Calculated properties

Formula; Space group; Case; Functional; Remark; Result
amorphous Si3N4 with 4.3 NH2 and 4.3 NH per nm²; -; "reaction [C4H7O2]* + MoCl5 → Cl* + [C4H7O2]MoCl4 at a full inhibitor layer of butanoic acid (bound by nPrCOOH + NH2* → C4H7O2* + NH3; 4.3 per nm²), 1.16 nm² cell, gas at 10 Pa"; transition-state theory on HSE06-D3(BJ)//r²SCAN+rVV10; "not checked against measurements; a structure isn't fully relaxed; from a constrained structure, not a true saddle; its edge-sharing tetrahedra may be unusually reactive; its electronic state is in doubt; one patch of a glass that a learned potential made; other bonds change too; the final products' energy is unknown; the slab has a lower form; with estimated vibrations"; "log10(net TOF / s⁻¹) at 250 °C, without competing reactions -38.3; log10(net TOF / s⁻¹) at 400 °C, without competing reactions -30.2; log10(net TOF / s⁻¹) at 550 °C, without competing reactions -25.1"
clean Ru(0001) compared with amorphous SiO2 with an OH density of 4.1 nm⁻²; -; "initial uptake of tricarbonyl(trimethylenemethane)ruthenium after the inhibitor acetylacetone (enol) (100 Pa; a full layer wherever it stays), precursor supplied at 10 Pa"; transition-state theory on rev-vdW-DF2//r²SCAN+rVV10 (no better than guessing on published processes); "this method missed its lab check on sticking probabilities; first steps on ideal surfaces, not a film's selectivity; one patch of a glass that a learned potential made; the reference surface relaxed to a lower form; the slab has a lower form; this approach missed its lab check on selectivity; uptake on Ru(0001) is rough"; base-10 logarithm of the uptake rate on Ru(0001) relative to SiO2 at 150 °C -2.7
amorphous Si2N2O with surface coverages of 1.7 nm⁻² for NH2, 3.4 nm⁻² for OH and 3.4 nm⁻² for NH; -; reaction SiCl4 → SiCl3* + Cl*, supercell area of 1.18 nm²; HSE06-D3(BJ)//r²SCAN+rVV10; "r2SCAN+rVV10 missed its lab check on barriers; its edge-sharing tetrahedra may be unusually reactive; one patch of a glass that a learned potential made; the slab has a lower form"; "activation energy from the adsorbed state 0.67 eV; transition-state energy relative to the separated reactants 0.11 eV"
clean W(110) surface; -; "tricarbonyl(cycloheptatriene)molybdenum adsorbed on a full inhibitor layer of (dimethylamino)trimethylsilane (bound by SiMe3(NMe2) → SiC5H14N* + ½ H2; 2.0 per nm²), 1.48 nm² supercell, gas pressure 10 Pa"; transition-state theory on optB88-vdW//r²SCAN+rVV10; "not checked against measurements; with estimated vibrations"; log₁₀ of the equilibrium fractional surface coverage of the undissociated molecule at 250 °C, reactions excluded -7.2
the reaction SiBr3I* → SiBr2I* + Br* on Si-terminated tetragonal WSi2(112); -; -; harmonic transition-state theory on r²SCAN+rVV10//rev-vdW-DF2; "the same calculation in rev-vdW-DF2 missed its lab check on barriers; an adsorbate has partly split; the barrier may be far too high, as the path may not begin at the reactant's lowest pose; the saddle is mainly another motion than the bond's breaking"; "log10 of the rate constant of the forward reaction in s⁻¹ at 200 °C 4.8; log10 of the rate constant of the forward reaction in s⁻¹ at 300 °C 6.1; log10 of the rate constant of the forward reaction in s⁻¹ at 400 °C 7.1"
elementary step Al(CH3)Br* + * → Al(CH3)* + Br* on Mo(110); -; -; harmonic transition-state theory on optB88-vdW//rev-vdW-DF2; the same calculation in rev-vdW-DF2 missed its lab check on barriers; log10(k_rev/s⁻¹) at 300 °C, per site at unit coverages 9.5
amorphous In-Ga-O with In:Ga = 1:1; -; "O atom (bonded to 1 In and 2 Ga; 3.59 Å from the defect) at interstitial H (charge -1; as a hydroxyl; nearest metals Ga at 2.4 Å, In at 2.6 Å, Ga at 2.9 Å, Ga at 3.0 Å and Ga at 3.1 Å)"; LAK on r²SCAN geometries; "such values missed their lab check; a learned potential made the glass; metals trap two of the electrons, and in HSE06 such forms are almost never as stable as charge +1; includes a lasting rearrangement of the glass"; ¹⁷O NMR quadrupolar coupling parameter C_Q 3.44 MHz
La_ad on Si-terminated LaSi2(112) (ThSi2 prototype); -; most stable termination, unreconstructed; DFT (PBEsol); "the same calculation in r2SCAN missed its lab check on pure metals' adatoms; a lower path may exist; this ideal face wouldn't be stable in equilibrium"; "migration barrier along [-110] 3.07 eV; Q_∥ (E_f + E_m) for diffusion parallel to [-110], stoichiometric crystal at 300 °C 6.21 eV"
TaN(100) (cubic, clean, distorted); -; C atom (bonded to O and 2 C) of intact adsorbed acetylacetone (enol), coverage = 0.65/nm2; r²SCAN ΔSCF on r²SCAN+rVV10 geometries; "not checked against measurements; the thin slab distorts; the surface is metastable, as it has a lower form; the slab is probably too thin, so it may be 0.4 eV off; at best metastable, as a reacted form is lower"; "core-level C 1s binding-energy shift (relative to C bonded to O and 2 C in gaseous Hacac, 1.25, 1.43 and 1.50 Å from its heavy neighbours, after adding the adsorbate-free surface's work function) -3.27 eV; initial-state part of the C 1s shift (relative to C bonded to O and 2 C in gaseous Hacac, 1.25, 1.43 and 1.50 Å from its heavy neighbours, after adding the adsorbate-free surface's work function) -0.18 eV; final-state (screening) part of the C 1s shift (relative to C bonded to O and 2 C in gaseous Hacac, 1.25, 1.43 and 1.50 Å from its heavy neighbours, after adding the adsorbate-free surface's work function) -3.09 eV"
Ti impurity at the hcp Ru (10-11)[1-210] symmetric tilt GB; -; substituted for Ru, areal solute concentration 1.52 atoms/nm²; PBEsol + Landauer transport; "the same calculation in r2SCAN missed its lab check on pure metals' clean boundaries; may not be converged"; "increase in resistance-area product over the clean boundary 0.1 fΩ m²; AR 0.383 fΩ m²; R̄ 38.3 %; specific Landauer conductance (per unit area) 0.9984 ×10¹⁵ S/m²"
Ruddlesden-Popper Sr3Ti2O7 with Ti-site Hf substitution (x = 1/2 per formula unit); -; stress-free, space group C2, the ideal Ruddlesden-Popper cell's axes a ≤ b; DFT-LDA; "not checked against measurements; its symmetry isn't settled; includes local shifts around the defects"; "polar displacement parallel to a averaged over titanium sites 0.000 Å; b component of the average Ti polar displacement 0.000 Å; average polar displacement of Ti along c 0.008 Å"
amorphous Ga2O3; -; O atom (neighbours Ga at 1.91 Å (which has 5 O), Ga at 1.94 Å (5 O), Ga at 1.96 Å (5 O)), defect-free, quenched sample 4, 1 eV broadening, energy scale calibrated to ZnO's measured peak; LAK with a full core hole on r²SCAN geometries; "such values missed their lab check; a learned potential made the glass"; "O K-edge absorption onset at a cross section of 0.25 Mb 532.26 eV; centroid energy of the O K-edge absorption spectrum between 528 and 548 eV 538.96 eV; oxygen K-edge absorption peak energy (1st of 3 peaks) 534.1 eV; O K-edge absorption peak energy (2nd of 3 peaks) 539.6 eV; photon energy at the 3rd of 3 O K-edge absorption maxima 542.6 eV"
H⁻ + Zr channel in DEA to gaseous ZrH; -; -; ωB97M-V//ωB97X-D3(BJ); "not checked against measurements; a ground state's spin is unsure; an atom's spin-orbit lowering may be too small"; minimum energy thermochemically required for the reaction at 0 K 1.74 eV
dissociation of adsorbed AlCl4 into adsorbed AlCl3 and an adsorbed Cl atom on Al-terminated γ-TiAl(110); -; -; rev-vdW-DF2; -; "d_TS(Al-Cl), breaking bond 2.80 Å; TS imaginary mode frequency with a frozen slab (absolute value) 57 cm⁻¹; net QTAIM charge on the adsorbate in the transition state -2.12 e; ZPVE correction to the forward barrier height 0.00 eV"
*SiHN(C(CH3)(NCH3))(CH3) → *Me-amd + *SiH on CoSi(100) (Co/Si-term.); -; Me-amd: N,N'-dimethylacetamidinate; harmonic transition-state theory on optB88-vdW//rev-vdW-DF2; the same calculation in rev-vdW-DF2 missed its lab check on barriers; "log10 of the rate constant of the forward reaction in s⁻¹ at 200 °C 12.3; log10 of the rate constant of the forward reaction in s⁻¹ at 300 °C 12.4; log10 of the rate constant of the forward reaction in s⁻¹ at 400 °C 12.5; log10(k_rev/s⁻¹) at 300 °C, per site at unit coverages 9.0"
clean NiSi(010) slab (Miller indices referred to the Pnma cell with b shortest); -; Cl atom (bonded to Zr) of intact adsorbed ZrCl4, coverage = 0.89/nm2; r²SCAN+rVV10; "the thin slab distorts; the surface is metastable, as it has a lower form; a bond of the surface opens"; "Cl-Zr bond distance 2.40 Å; vertical distance above the highest heavy atom of the adsorbate-free surface 2.5 Å"
the aqueous equilibrium [RhCl4(H2O)2]⁻ + Cl⁻ ⇌ [RhCl5(H2O)]²⁻ + H2O; -; -; ωB97M-V/C-PCM//B3LYP-D4 with no outer waters; the same calculation in ωB97M-V/SMD missed its lab check; log stability constant (log₁₀ K) at 25 °C 2.5
a-TiO2 (4.1 OH/nm²); -; reaction Hf(OtBu)4 → Hf(OtBu)3* + OtBu* (Hf(OtBu)4 = tetrakis(tert-butoxo)hafnium), 1.46 nm² supercell, gas pressure 10 Pa; transition-state theory on HSE06-D3(BJ)//r²SCAN+rVV10; "r2SCAN+rVV10 missed its lab check on sticking probabilities; crowded by its periodic images; one patch of a glass that a learned potential made"; log10 of the rate constant from the adsorbed state in s⁻¹ at 250 °C 9.9
CrB-type HfAl; -; -; r²SCAN + SOC; not checked against measurements; "G/A (ballistic) across (111) 0.724 ×10¹⁵ S/m²; average Sharvin conductance per unit area over all plane orientations 0.588 ×10¹⁵ S/m²"
one Ru atom on free-standing monolayer 1H-WS2 with one W vacancy; -; at the transition state for passing through; r²SCAN+rVV10; -; "perpendicular distance from the mid-plane of the sheet 2.06 Å; net atomic charge of Ru from Bader analysis 0.58 e; Hirshfeld spin population of Ru, N↑ − N↓ 1.03 Bohr magnetons; net magnetic moment (spin) 2 Bohr magnetons; closest Ru–S distance 2.18 Å; deformation energy of the sheet 0.55 eV"
Σ3 (111)[1-10] symmetric tilt grain boundary in fcc Ir; -; pulled along its normal at 0 K with the lateral lattice held, 12-site bicrystal 2.7 Å across at its narrowest with boundaries 13 Å apart, 450 eV cutoff, strain counted from the clean bicrystal's length; r2SCAN meta-GGA; -; "distance between the Ir-Ir neighbours that the load stretches most (at 0% strain) 2.73 Å; largest void radius r_void to the nearest atomic center at ε = 0% 1.9 Å"
α-cristobalite SiO2(101) with a single-silanol density of 4.9 nm⁻²; -; "band of the C-C stretch of CH bonded to two C and Ru (the higher in wavenumber of 2 such; 2 modes per cell) at the reacting site after the step O-H* + RuCp2 → O-Ru(C5H5)* + CpH, simulation cell of 1.6 nm²"; DFT (PBEsol); the product may have lower forms; mean length of the bonds involved in the stretch 1.440 Å
amorphous phase of InGaZnO4 (3 K/ps quench); -; "O atom (bonded to 1 In, 1 Ga and 1 Zn; 3.00 Å from the defect) at an O vacancy holding one H (charge -1; as H on metal; the missing O was bonded to 2 Ga and 2 Zn; nearest metals Zn at 1.3 Å, Zn at 1.6 Å, Ga at 2.3 Å, In at 2.8 Å and Ga at 3.2 Å)"; r2SCAN meta-GGA; "not checked against measurements; a learned potential made the glass; it may ionize in a larger cell; metals trap two of the electrons, and in HSE06 such forms are almost never as stable as charge +1; without the cell's charged background, about 0.2 eV higher per unit of positive charge; with the core hole its sign may differ"; "initial-state contribution to the O 1s binding energy shift from the average over O atoms in the defect-free film -0.59 eV; initial-state contribution to the O 1s binding energy shift, referenced to the same atom with no defect present -0.29 eV"
AlN; P63mc; I3 (T2) stacking fault on (0001); PBEsol on r²SCAN geometries; -; electron potential-energy step across the fault, towards the cation face -0.548 eV
dicobalt hexacarbonyl tert-butylacetylene adsorbed on bare C54-TiSi2(001); -; coverage 0.64 per nm², intact; optB88-vdW; "not checked against measurements; partly dissociated, with a bond stretched by over 18%; the thin slab distorts; the surface is metastable, as it has a lower form"; adsorption energy, defined as E(adsorbate/surface) − E(surface) − E(free adsorbate) -4.64 eV
dissociative electron capture by gaseous WCl(NH2) to form the WCl⁻ anion and neutral NH2; -; -; B2GP-PLYP-D3(BJ)//ωB97X-D3(BJ); "not checked against measurements; a ground state's spin is unsure"; minimum energy thermochemically required for the reaction at 0 K 2.71 eV
gas-phase reaction NbF2 → NbF + F; -; -; a collision-limit estimate on PBE0-D3(BJ); not checked against measurements; "upper-bound log10 k(p→∞) at 200 °C, with k in s⁻¹ -52.9; upper-bound log10 k(p→∞) at 300 °C, with k in s⁻¹ -40.8; upper-bound log10 k(p→∞) at 400 °C, with k in s⁻¹ -32.3"
bixbyite In2O3; -; Fe replacing In (Fe_{In}), charge 0, spin 5/2, on the In site with 6 O at a mean 2.19 Å, about C2 symmetry, nucleus: In with 6 O at 2.17 to 2.21 Å, 3.8 Å from the atom with the most spin, mean of 2 alike; PBEsol on HSE06 geometries; the isotropic part lacks core polarization; "isotropic hyperfine coupling constant a_iso for ¹¹⁵In 9.06 MHz; axial component of the ¹¹⁵In hyperfine tensor, (A∥ − a_iso)/2 0.79 MHz"
missing O atom near the interface of amorphous Al2O3 with amorphous InGaZn4O7; -; z = 3.9 Å into a-Al2O3 (z = 0 at interface 2), bonding neighbors: 4 Al; HISS; "one site in one model; one charge is only metastable; a nearby site is lower; a lower state of another sort isn't counted; a lower structure may be missing; the same calculation in HSE06 missed its lab check"; "+2/+1 CTL referenced to the VBM of amorphous InGaZn4O7 4.90 eV; +2/0 CTL referenced to the VBM of amorphous InGaZn4O7 4.58 eV"
monoclinic (P21/c) Hf0.5Zr0.5O2 with La on 6.25% of the cation sites, compensating vacancies on 1.56% of the O sites and uncompensated vacancies on 1.56% of the O sites; -; stress-free, one quasi-random Hf15Zr15La2O62 cell; r²SCAN+rVV10; not checked against measurements; "pseudocubic lattice parameter, shortest axis 5.118 Å; intermediate edge length of the pseudocubic cell 5.240 Å; length of the longest pseudocubic cell edge 5.283 Å"
ZrF4 in the amorphous phase; -; reaction Zr(CH3)3* + F* → Zr vacancy + ZrF(CH3)3(g) at a top Zr atom (originally bonded to 6 F), cell area 1.39 nm²; rev-vdW-DF2//r²SCAN+rVV10; "not checked against measurements; one site of one small amorphous model"; desorption energy of the volatile etch product 1.95 eV
tetragonal (P42/nmc) HfO2 with Ca on 3.12% of the cation sites and Nb on 6.25% of the cation sites; -; stress-free, one quasi-random Hf29Nb2CaO64 cell; DFT (PBEsol); "not checked against measurements; the tetragonal cell is distorted, and is tetragonal only on average"; calculated band gap (counting any defect levels) 3.29 eV